{"compound": "acetone adsorbed on α-cristobalite SiO2(101) with 2.4 OSiMe3 and 2.4 OH per nm²", "system": "intact molecule, surface coverage 0.61 nm^-2", "method": "rev-vdW-DF2//r2SCAN+rVV10", "remark": "not checked against measurements; distant slab atoms move, so it may depend on the cell's size; one of several forms of this termination; at best metastable, as a reacted form is lower in r2SCAN+rVV10", "adsorption energy (negative if bound) [eV]": -0.60}
{"compound": "In,Ta co-doped antipolar orthorhombic Pbca ZrO2 with 12.5% In and 12.5% Ta on the cation sites", "system": "σ = 0, single SQS configuration, Zr24In4Ta4O64", "method": "HSE06 on r2SCAN+rVV10 geometries", "remark": "not checked against measurements", "calculated energy gap (counting any defect levels) [eV]": 5.12}